First-principles data

r2SCAN+rVV10 run on α-In2Se3-type monolayer of In2Se3 at the transition state of uniform reversal with its dipole like the polar form's, the polar form is taken with its fourfold metal below and sixfold above, in an applied vertical field D/ε0, positive upward, atoms held fixed (remark: not checked against measurements) finished: energy relative to its polar form at 2 V/nm = 30.28 meV per 5-atom cell
r2SCAN+rVV10 run on α-In2Se3-type monolayer of Ga2S3 at the transition state of uniform reversal with its dipole opposite to the polar form's, the polar form is taken with its fourfold metal below and sixfold above, in an applied vertical field D/ε0, positive upward, atoms held fixed (remark: not checked against measurements) finished: energy relative to its polar form at 2 V/nm = 69.15 meV per 5-atom cell